Simulation summary

Q: What does r2SCAN give for KBiTi2O6 in P4/mmm (remark: doubtful)?
A: The directionally averaged hole effective mass (harmonic mean) is 1.520 m0.

Q: What does LDA give for Cd5 S3 Se2 in No. 160 ((0001) biaxial strain, ε_∥ = +3%, ε_⊥ = 0)?
A: The directionally averaged hole effective mass (harmonic mean) is 0.157 m0, the ΔE vs. the undeformed cell is 18.69 meV/atom and the average of the two in-plane principal stresses (tension taken as positive) is 3.661 GPa.

Q: What does r2SCAN give for elpasolite Cs2NaLaCl6 in Fm-3m (remark: doubtful)?
A: The directionally averaged hole effective mass (harmonic mean) is 2.123 m0.

Q: What does r2SCAN give for cesium zinc bromide (Cs3ZnBr5) in No. 140 (under biaxial strain of -3% in the (001) plane) (remark: doubtful)?
A: The directionally averaged hole effective mass (harmonic mean) is 1.978 m0.